First-principles data

We ran DFT-r2SCAN on Sc2Pd3PtZn3 (Cm) and found that its mean distance from Pt to its 12 nearest neighbours is 2.820 Å and its mean distance from Pd to its 12 nearest neighbours is 2.810 Å.
When V3PtRh4 (Amm2) is calculated with DFT-r2SCAN, the mean distance from Pt to its 12 nearest neighbours is 2.681 Å.
We ran DFT-r2SCAN on CrRuPt4 (Amm2) (remark: doubtful) and found that its mean distance from Pt to its 12 nearest neighbours is 2.764 Å.
When Co6Pt2Ni (C2/m) is calculated with DFT-PBEsol, the mean distance from Pt to its 12 nearest neighbours is 2.570 Å.
When CoPt3Cu8Al2 (Pm) is calculated with DFT-PBEsol, the mean distance from Pt to its 12 nearest neighbours is 2.683 Å and the mean distance from Co to its 12 nearest neighbours is 2.668 Å.
When Mo2IrPt5 (Amm2) is calculated with DFT-r2SCAN, the mean distance from Pt to its 12 nearest neighbours is 2.782 Å.
We ran DFT-r2SCAN on Pd7PtSn (Fmm2) and found that its mean distance from Pt to its 12 nearest neighbours is 2.797 Å.
When MnAg4Pt4 (Cm) is calculated with DFT-PBEsol, the mean distance from Pt to its 12 nearest neighbours is 2.795 Å and the mean distance from Ag to its 12 nearest neighbours is 2.805 Å.
We ran DFT-r2SCAN on FePd2Pt2 (Cm) and found that its mean distance from Pt to its 12 nearest neighbours is 2.748 Å and its mean distance from Pd to its 12 nearest neighbours is 2.752 Å.
We ran DFT-PBEsol on Ti3Pt5Ag4 (Cm) and found that its mean distance from Pt to its 12 nearest neighbours is 2.812 Å and its mean distance from Ti to its 12 nearest neighbours is 2.829 Å.
We ran DFT-r2SCAN on Fe6Co6NiPt (Amm2) and found that its mean distance from Pt to its 12 nearest neighbours is 2.583 Å.
We ran DFT-PBEsol on Ti7PtAg4 (C2/m) and found that its mean distance from Pt to its 12 nearest neighbours is 2.819 Å and its mean distance from Ti to its 12 nearest neighbours is 2.844 Å.
We ran DFT-r2SCAN on MnCo2Ni4Pt (Fmm2) and found that its mean distance from Pt to its 12 nearest neighbours is 2.552 Å.
We ran DFT-PBEsol on Co4Pt3Mn2 (C2/m) and found that its mean distance from Pt to its 12 nearest neighbours is 2.638 Å.
When AgRh3Ni3Pt2 (Cm) is calculated with DFT-r2SCAN, the mean distance from Pt to its 12 nearest neighbours is 2.690 Å and the mean distance from Ni to its 12 nearest neighbours is 2.681 Å.
We ran DFT-r2SCAN on RuNi2Pt3 (Amm2) and found that its mean distance from Pt to its 12 nearest neighbours is 2.705 Å.
We ran DFT-PBEsol on Rh6Ni5Pt3 (Amm2) and found that its mean distance from Pt to its 12 nearest neighbours is 2.639 Å.